Computed values

Crystal  Symmetry  Method  Energy per atom referenced to the P-3m1 structure [meV atom⁻¹]
SiSn  F-43m, no. 216  DFT-PBE  -102.6